First-principles data

According to DFT (r2SCAN), AgGaPH in P3m1, No. 156 (remark: without LO-TO splitting) has a highest zone-center phonon of 1414 cm⁻¹.
According to DFT (LDA), half-Heusler TiRhBi has a lowest optical phonon at the zone centre (negative if imaginary) of 185.0 cm⁻¹.
According to PET-MAD-S 1.6 (machine-learned potential), CsRbGe₂F₆ in Pm, No. 6 (keeping the CsKGe₂F₆ lattice) (remark: without LO-TO splitting) has a highest zone-center phonon of 569 cm⁻¹.
At the PBEsol+D3 level, Ag₂GaBO₄ in I4̄, No. 82 shows a lowest optical phonon at the zone centre (negative if imaginary) of 50.44 cm⁻¹.